Simulation summary

According to r2SCAN on HSE06 geometries, a complex of a Cu interstitial defect and a Sn-on-Hf substitution in monoclinic hafnium dioxide (charge +2, spin 1/2, about C1 symmetry, nucleus: Cu with 4 O at 1.90 to 1.93 Å, 1 Sn at 2.53 Å and 1 Hf at 2.56 Å, part of the defect and with the most spin) has a Voronoi atomic spin population ρ of 0.576 electrons.